* NbP (niobium monophosphide) (I41md), suspended 1.21 nm diameter [100]-oriented nanowire, 24 atoms per repeat, as Nb12P12: r²SCAN (remark: this method missed its lab check on elements' work functions; magnetic here, unlike the bulk, perhaps spuriously) work function 4.26 eV
* an adlayer of (CH3)3CN on Si-terminated NbSi2(10-12), 2.05 nm² cell: rev-vdW-DF2 eΦ at an adsorbate coverage of 2.0 per nm² 3.80 eV, average QTAIM (Bader) charge per adsorbate at 2.0 nm⁻² -1.39 e, eΦ at an adsorbate coverage of 2.4 per nm² 3.71 eV, average QTAIM (Bader) charge per adsorbate at 2.4 nm⁻² -1.36 e, eΦ at an adsorbate coverage of 2.9 per nm² 3.53 eV, average QTAIM (Bader) charge per adsorbate at 2.9 nm⁻² -1.37 e
* NiAl(110) surface carrying 26.0 adsorbed hydrogen atoms per nm², with no adsorbates beforehand, 0.92 nm² cell: RPBE//r2SCAN+rVV10 (remark: a rebuilt layer, which a real surface needn't reach; r2SCAN+rVV10 missed its lab check on level shifts) work function 4.46 eV, Φ(modified) − Φ(unmodified) -0.16 eV
* an adlayer of SiCl on Ni-terminated δ-Ni2Si(100) (axes b < a < c), 1.05 nm² cell: rev-vdW-DF2 (remark: the surface itself rearranges; at best metastable in rev-vdW-DF2) eΦ at an adsorbate coverage of 12.4 per nm² 5.53 eV, average QTAIM (Bader) charge per adsorbate at 12.4 nm⁻² 0.22 e
* initially clean Cu(111) after adsorption of 6.1 Cl atoms per nm², 0.66 nm² cell: r2SCAN+rVV10 (remark: this method missed its lab check on level shifts) work function 5.36 eV, Φ(modified) − Φ(unmodified) 0.41 eV
* initially bare Al(100), after adsorbing 12.6 H per nm², 1.27 nm² cell: r2SCAN+rVV10 (remark: this method missed its lab check on level shifts) work function 4.25 eV, Φ(modified) − Φ(unmodified) -0.17 eV
* initially bare Mo(110), after adsorbing 1.2 N per nm², 0.84 nm² cell: RPBE//r2SCAN+rVV10 (remark: r2SCAN+rVV10 missed its lab check on level shifts) work function 4.49 eV, Φ(modified) − Φ(unmodified) 0.11 eV
* RuAl (ruthenium monoaluminide) (Pm-3m), freestanding 0.78 nm (111) film, 9 atomic layers, both faces Al-terminated, with 6.5 F atoms/nm² adsorbed in an ordered layer on the top face: RPBE on rescaled r2SCAN geometries (remark: this method missed its lab check on elements' work functions) average work function of the top and bottom surfaces 4.94 eV
* initially bare Rh(111), after adsorbing 4.0 H per nm², 0.75 nm² cell: RPBE//r2SCAN+rVV10 (remark: r2SCAN+rVV10 missed its lab check on level shifts; r2SCAN+rVV10's magnetism here may be an artefact) work function 5.05 eV, Φ(modified) − Φ(unmodified) 0.06 eV
* MoSi2 (moly disilicide) (I4/mmm), suspended 1.26 nm diameter [100]-oriented nanowire, 30 atoms per repeat, as Mo10Si20: RPBE on rescaled r2SCAN geometries (remark: this method missed its lab check on elements' work functions) work function 4.52 eV
* pseudomorphic Zn/Zr(0001), 2 monolayers: r2SCAN+rVV10 (remark: the slab's magnetism may be an artefact) work function 3.66 eV, shortest interfacial bond length to substrate Zr 2.91 Å, magnitude of the Hirshfeld spin moment per top-layer atom 0.00 μ_B
* Ru2Si (Pnma), freestanding 0.99 nm (001) film, 16 atomic layers, both faces Si-terminated and cut 0.24 Å above the next Ru layer: r²SCAN (remark: this method missed its lab check on elements' work functions) work function 4.53 eV
* an adlayer of cod on Ru(0001), 1.59 nm² cell, cod: 1,5-cyclooctadiene: rev-vdW-DF2 eΦ at an adsorbate coverage of 0.6 per nm² 4.30 eV, average QTAIM (Bader) charge per adsorbate at 0.6 nm⁻² -0.37 e, eΦ at an adsorbate coverage of 1.3 per nm² 3.68 eV, average QTAIM (Bader) charge per adsorbate at 1.3 nm⁻² -0.54 e, eΦ at an adsorbate coverage of 1.9 per nm² 3.24 eV, average QTAIM (Bader) charge per adsorbate at 1.9 nm⁻² -0.60 e
* Al3Sc (Pm-3m), free-standing 1.18 nm thick (111) film, 5 atomic layers: RPBE on rescaled r2SCAN geometries (remark: this method missed its lab check on elements' work functions) work function 4.14 eV
* Ni(111) slab with a CO adsorbate layer, 0.85 nm² cell: rev-vdW-DF2 (remark: a forced packing, past saturation) eΦ at an adsorbate coverage of 15.3 per nm² 7.22 eV, average QTAIM (Bader) charge per adsorbate at 15.3 nm⁻² -0.24 e
* single Al adatom on free-standing pristine graphene under 6% biaxial tensile strain, where it lands, in a periodic sheet of 72 atoms: r2SCAN+rVV10 φ on the metal-atom side 4.02 eV